crystal & case & theory & remark & result \\
\hline
reaction Rh(EtCp)(chd)* → Rh(cyclo[CH2CHCHCHCHCH])(EtCp)* + H* on Rh(111) & chd: 1,3-cyclohexadiene & rev-vdW-DF2 & this method missed its lab check & activation barrier relative to the adsorbed reactant 0.77 eV; apparent activation barrier, referenced to the gas-phase reactant -0.73 eV \\
gaseous Zr(NCO)4 & name: tetrakis(isocyanato)zirconium & ωB97M-V//ωB97X-D3(BJ) & - & proportion of Zr 4d character in the extra electron's orbital in the optimised anion structure 71 %; proportion of Zr 5s character in the extra electron's orbital in the optimised anion structure 9 %; proportion of C 2p character in the extra electron's orbital in the optimised anion structure 8 %; proportion of O 2p character in the extra electron's orbital in the optimised anion structure 5 %; RMS orbital radius of the additional electron in the relaxed negative ion 1.9 Å \\